DFT results

* 180-degree domain wall lying in (100) in ferroelectric Pca21 HfO2, with the tetragonal pattern kept and the polar layers in register, at +2% biaxial strain across the polar axis: HSE06 on r2SCAN+rVV10 geometries (remark: not checked against measurements) wall energy 158.1 mJ/m², barrier for the whole wall to move one step (with oxygen staying in its cation tetrahedron) 128.3 mJ/m²